Simulation summary

BiLaS₃ (Pnma) was studied in r2SCAN, where its calculated energy band gap equals 1.9 eV.

InMgKSb₂ (P3m1) was studied in HSEsol, where its volume equals 32 Å³ per atom.

Within r2SCAN, LiBeSbO3 (P-1) is found to have a ΔHf of -2.1 eV per atom.

Within r²SCAN, on the structure from r²SCAN, of the electrons alone, B₂As (C2/m) is found to have an index of refraction computed with r²SCAN of 2.901 and a birefringence Δn (r2SCAN) of 0.453.

Within crystal optics for second-harmonic generation (r²SCAN's bands, shifted to HSE06's gap), Li₃B₂O₄F (P2₁) (wavelength: 1064) is found to have a spatial walk-off in the optimum phase-matching direction for SHG of 1064 nm light of 2.5 °, a refractive-index anisotropy at 1064 nm of 0.097 and a shortest phase-matching SHG output wavelength of 173 nm.

AuAg₂Cu₃Si (R3̄m) was studied in r2SCAN, where its net magnetic moment μ equals 0.0 μ_B/atom.

VNa₂TeO₆ (P2₁/c) was studied in r2SCAN, where its volume equals 11 Å³ per atom.

Within PBE, ZrVGe (I4/mmm) is found to have a theoretical density of 6.98 g/cm^3, an E_hull (compound itself excluded from the hull) of 10 meV per atom, a cohesive energy of 5.77 eV per atom and an electronic density of states at the Fermi level N(EF) of 0.55 per eV per atom.